DFT results

Calculations on MnPd [P4/mmm] (+3% biaxial strain in the (001) plane) with r2SCAN (remark: not the ground state; doubtful: it relaxed to a cell whose proportions differ from the given one's by over 8%) yield a total magnetic moment per atom of 2.30 μB per atom.